DFT results

We ran DFT-r2SCAN on L12 Pd3Fe [Pm-3m] and found that its net magnetic moment is 1.11 μB per atom. Measurements on it find a saturation moment per atom of 1.09 μB (Cu3Au type, 0 K, ordered state).